DFT results

anisotropic Eliashberg theory in PBEsol predicts that Sr2Hg (space group I4/mmm, no. 139) has a superconducting critical temperature Tc (anisotropic Migdal–Eliashberg) of 0.0 K.
anisotropic Eliashberg theory in PBEsol predicts that Th2Tl (space group I4/mcm, no. 140) has a superconducting critical temperature Tc (anisotropic Migdal–Eliashberg) of 0.5 K.